Calculated properties

TaHg3Cu8Si4Te8Se8 (C2, monoclinic) was studied in r2SCAN+rVV10, where its E_f equals -0.16 eV/atom.
CdCuAgSiTe4 (I-4, tetragonal) was studied in r²SCAN, where its mass density equals 5.76 g/cc, its E_hull (compound itself excluded from the hull) equals 10 meV atom⁻¹ and its cohesive energy E_c equals 2.92 eV/atom.
Bi2ZnSr (I4/mmm, tetragonal) was studied in GGA-PBEsol, where its bulk elastic modulus equals 37 GPa.
Within r2SCAN+D4, HfTeSe4 (P2/m, monoclinic) is found to have a total magnetic moment per atom of 0.00 μB/atom.
Al2Sr2SiO7 (P21, monoclinic) was studied in HSE06, where its calculated minimum direct energy gap equals 6.21 eV. In the lab, Al2Sr2SiO7 (tetragonal, P-421m) shows an optical gap of 5.72 eV (powder, host absorption edge, undoped, diffuse reflectance).
a (310)-oriented CdRh2La2 surface (P4/mbm, tetragonal) was studied in LDA, where its E_vac − E_F equals 3.43 eV.
scheelite-type VScO4 (I41/a, tetragonal) was studied in PBE0, where its E_f equals -2.98 eV/atom.
CuAg2SbS4 (I-4, tetragonal) was studied in HSE06, where its total magnetic moment per atom equals 0.00 μB/atom.
Within r²SCAN, YTiO3F (C2/m) is found to have a shear modulus of 43 GPa and an elastic modulus (E) of 111 GPa.
Within r²SCAN, Ni12Fe3W (P4/mmm, tetragonal) is found to have an E_f of -0.08 eV/atom.
Within G₀W₀@r2SCAN, HgNa2O2 (I4/mmm, tetragonal) is found to have a bandgap calculated with G0W0 of 3.43 eV.
La2W3O12 (Pbcn) was studied in r²SCAN, where its mean atomic volume equals 24.0 Å^3/atom.